- a free-standing (101) film of 6 cation layers cut from tetragonal (P42/nmc) HfO2, indexed on a 3.6 × 3.6 × 5.2 Å cell, with 2 H2O taken up on each face, doped with 1 La for Hf and 1 interstitial H per 45 Å² cell, dopants in the outermost cation layer at the face with the lower vacuum level before doping: r²SCAN+rVV10 (remark: not checked against measurements; includes the doped film's leaving its phase) E$_{sol}$ vs. La$_2$O$_3$ (hexagonal, consumed), H$_2$O (consumed) and HfO$_2$ (monoclinic, released) -1.930 eV per La